aqueous [SnCl(OH)(H2O)2] (seesaw, singlet) was studied in B3LYP-D4/C-PCM with 12 explicit outer waters, where its mean bond length from Sn to Cl equals 3.035 Å, its mean bond length from Sn to hydroxide equals 2.106 Å, its mean bond length from Sn to water equals 2.425 Å, its number of hydrogen bonds donated to the outer waters equals 5 and its number of hydrogen bonds accepted from the outer waters equals 6.
Within B3LYP-D4/C-PCM with 12 explicit outer waters, aqueous-phase [SnCl3]− (trigonal pyramidal, S = 0) is found to have a mean bond length from Sn to Cl of 2.583 Å, a number of hydrogen bonds donated to the outer waters of 0.00 and a number of hydrogen bonds accepted from the outer waters of 6.
Within B3LYP-D4/C-PCM with 12 explicit outer waters, the [SnCl(OH)5]²⁻ anion in water (octahedrally coordinated, singlet spin state) is found to have a mean bond length from Sn to Cl of 2.587 Å, a mean bond length from Sn to hydroxide of 2.077 Å, a number of hydrogen bonds donated to the outer waters of 4 and a number of hydrogen bonds accepted from the outer waters of 9.